Simulation summary

PET-OMat-S (machine-learned potential) gives trigonal AlW2MoN4 (P3m1) a formation energy of -0.5 eV atom⁻¹. HSE06 hybrid DFT gives tetragonal ZnCaO2 (P4/mmm) (remark: doubtful) a computed E_gap of 0.9 eV. r2SCAN meta-GGA predicts that Pt3Ni2In (P4/mmm) has an average volume per atom of 14 A^3/atom. r2SCAN meta-GGA predicts that SrAu2GaSn (I-4m2) has a room-temperature resistivity of 23 μΩ·cm. DFT (PBEsol) predicts that rhombohedral AgBa2 (R-3m) has a ρ0λ averaged over transport directions of 22.69 10⁻¹⁶ Ω m², an in-plane ρλ product of 23.14 10⁻¹⁶ Ω m², a product of resistivity and electron mean free path along the c direction of 21.83 10⁻¹⁶ Ω m², a ν_VRH of 0.311, a longitudinal sound speed in the polycrystalline material of 2.000 km s⁻¹ and a polycrystalline transverse sound velocity of 1.047 km s⁻¹. HSE06 hybrid DFT gives CaRhSn5 (P4/mmm) a formation energy of -0.4 eV atom⁻¹. r2SCAN meta-GGA predicts that BaSr2MgSi2O8 (P-3m1) has a formation energy of -3.3 eV atom⁻¹. rSCAN gives tetragonal AlTa4Ge (I422) a density of electronic states g(E) within roughly 0.4 eV on either side of the Fermi level of 0.573 states/eV per atom.